Compound, Space group, Method, Calculated band gap [eV]
In2Re3Se6, C2/c, hybrid DFT (HSE06), 1.30
Ta2N3F, C2/m, DFT (r2SCAN), 2.39
9R perovskite BaSiO3, -, DFT (r2SCAN), 4.33
TaWSi4, C2/m, DFT (r2SCAN), 0.00